formula & space group & case & theory & remark & formation energy [eV] \\
\hline
ThAu₂ & P6/mmm & neutral point defect Au(Th), thorium-rich, 36 atoms/cell & r²SCAN & doubtful & 3.99 \\
ordered Bi₂Se₀.₅Te₂.₅ & - & neutral point defect Vac(Te) (site 2 of 3) in a sheet, 20-atom cell, chemical potentials of the pure elements & GGA-PBEsol & - & 1.24 \\
silver(II) oxide & P4₂/mmc & neutral point defect Vac(O), oxygen-rich, 32 atoms/cell & r²SCAN & - & 0.59 \\
CdZnAsCl & R3m & neutral point defect Vac(Zn), 28-atom cell, chemical potentials of the pure elements & PET-OMat-S (machine-learned potential) & - & 2.09 \\
MoAl₅ & R3̄c & neutral point defect Vac(Al) (next to 9 Al and 3 Mo), aluminum-rich, 48 atoms/cell & GGA-PBE & - & 1.17 \\
NbS2Cl2 & C2/m & neutral Cl vacancy, 30-atom cell, from the pure elements & SevenNet-l3i5 (machine-learned potential) & doubtful: it includes the strain energy of another functional's geometry & 1.73 \\
Na5ReO6 & C2/m & neutral Na vacancy (site 3 of 3), 36-atom cell, from the pure elements & GGA-PBE & - & 3.59 \\
HfSiC₂ & R3m & neutral point defect Cᵢ, 28-atom supercell, +2.25% in-plane biaxial strain, (0001)-oriented in the ordered crystal's frame, pure-element reservoirs & revPBE & doubtful: it includes the strain energy of another functional's geometry & 1.53 \\
Ga₅AlP₂As₄ & R3 & neutral point defect Vac(As) (next to 1 Al and 3 Ga), 24-atom cell, chemical potentials of the pure elements & GGA-PBEsol & - & 3.16 \\
SnSi5 & P31m & neutral Si-on-Sn antisite, 36-atom cell, Si-rich & GGA-PBE & - & 0.25 \\
gallium telluride & - & neutral point defect Vac(Ga) in a sheet, tellurium-rich, 36 atoms/cell & MACE-MPA-0 (machine-learned potential) & doubtful & 0.86 \\
magnesium metagermanate & R32 & neutral point defect Vac(Ge), 40-atom cell, chemical potentials of the pure elements & GGA-PBEsol & - & 10.80 \\
InGaAlAs3 & P3m1 & neutral As-on-In antisite, 24-atom cell, from the pure elements & SevenNet-l3i5 (machine-learned potential) & - & 0.86 \\
Ga₃As₂Sb & Cm & neutral point defect Sb(As), 30-atom cell, chemical potentials of the pure elements & SevenNet-l3i5+D3(BJ) (machine-learned potential) & - & 0.53 \\
GaAl₂BN₄ & Aem2 & neutral point defect B(Al) (site 1 of 2), 32-atom cell, chemical potentials of the pure elements & PBEsol+D3 & doubtful: it includes the strain energy of another functional's geometry & 2.54 \\
Mg₂AlB₆ & P6/mmm & neutral point defect Nᵢ, 36-atom cell, chemical potentials of the pure elements & RPBE & doubtful: it includes the strain energy of another functional's geometry & 2.17 \\